## monoclinic Li5N3Si in C2, #5
PBE results
formation energy: -0.74 eV per atom

## HB3O5 in Pc
PBE results
calculated band gap: 7.28 eV

## LaRuIn5 in P4/mmm
r2SCAN results
formation energy: -0.43 eV per atom

## cubic F2Ge in Fm-3m, #225
PBE results
magnetic moment: 0.00 μB per atom

## tetragonal AuFe4NiPd2 in P4/mmm, #123
r2SCAN results
magnetic moment: 1.72 μB per atom

## monoclinic CuGe2Y2 in C2/m, #12
r2SCAN results
formation energy: -0.80 eV per atom

## tetragonal Ba2GdO6Ta in I4/m, #87
r2SCAN results
magnetic moment: 0.70 μB per atom

## orthorhombic Fe2N in Pbcn, #60
r2SCAN results
magnetic moment: 0.00 μB per atom
lab value: saturation moment per atom = 0.033 μB (ζ, 0 K)

## tetragonal CdMn4O5 in I4/m, #87
r2SCAN+U results
magnetic moment: 0.00 μB per atom

## triclinic BaIn2S6Sn in P1, #1
r2SCAN+rVV10 results
density: 4.26 g/cm³
cohesive energy: 3.97 eV/atom

## K2MoF5 in P4/mmm
r2SCAN+U results
formation energy: -2.90 eV per atom

## tetragonal As4Fe2MgNa4 in I-42m, #121
r2SCAN+rVV10 results
density: 3.77 g/cm³
cohesive energy: 3.00 eV/atom

## CuBe2BS4 in Pmn21
r2SCAN results
density: 3.21 g/cm³
energy above competing phases: 5 meV/atom
cohesive energy: 4.52 eV/atom

## hexagonal InPt2Y in P6_3/mmc, #194
PBE results
formation energy: -0.96 eV per atom

## LiOH·2H2O in P1
r2SCAN+rVV10 results
formation energy: -1.25 eV per atom

## tetragonal ordered Cs0.5Li0.5Cl in P-4m2, #115
HSE06 results
calculated band gap: 6.81 eV

## cubic BO4RbSi in F-43m, #216
PBE results
density: 3.37 g/cm³
energy above competing phases: 72 meV/atom
cohesive energy: 5.87 eV/atom

## Ti2Be in P4/nmm
r2SCAN+rVV10 results
magnetic moment: 0.00 μB per atom

## defect chalcopyrite Hg2SnSe4 in I-4
HSE06 results
magnetic moment: 0.00 μB per atom

## SmBi3 in Pm-3m
r2SCAN+rVV10 results
density: 10.75 g/cm³
energy above competing phases: 127 meV/atom
states at Fermi level: 0.60 per eV per atom

## cubic NiO4Rh2
r2SCAN results
volume: 11.0 Å³ per atom

## cubic AlF3 in Pm-3m, #221
r2SCAN results
density: 3.00 g/cm³
energy above competing phases: 10 meV/atom
cohesive energy: 5.42 eV/atom
lab value: AlF3 (R-3c): cohesive energy = 5.35 eV per atom (heats of formation); AlF3 (trigonal, R-3c): density = 3.1 g/cm³

## orthorhombic O3SnSr in Pnma, #62, gap: G0W0, wavelength: 589, thickness: 500
an independent-particle absorption spectrum (r2SCAN+rVV10, shifted to G0W0's gap) results
calculated height of the onset of absorption above the band gap: 0.52 eV
refractive index at 589 nm: 1.92
birefringence at 589 nm: 0.011

## hexagonal BLiOs2 in P6_3/mmc, #194
r2SCAN results
magnetic moment: 0.15 μB per atom

## monoclinic CsCu3I4 in P2, #3
r2SCAN+rVV10 results
formation energy: -0.56 eV per atom

## tetragonal B2CGdRh2 in I4/mmm, #139
r2SCAN results
calculated band gap: 0.00 eV

## orthorhombic BKOS in Ima2, #46
r2SCAN+rVV10 results
volume: 20.6 Å³ per atom

## cubic Al2COTi6 in Fm-3m, #225
r2SCAN results
formation energy: -0.98 eV per atom

## triclinic ClLiO3 in P1, #1
r2SCAN results
magnetic moment: 0.00 μB per atom

## orthorhombic BPdPt in Fdd2, #43
r2SCAN results
calculated band gap: 0.00 eV

## orthorhombic OV in Immm, #71
PBE+U results
largest atomic moment: 2.19 μB
magnetisation: 0.00 T
lead of parallel spins over the best other order: -280 meV per magnetic atom

## rhombohedral Cl6PdZn in R3, #146
r2SCAN+rVV10 results
density: 3.53 g/cm³
energy above competing phases: -37 meV/atom
cohesive energy: 2.68 eV/atom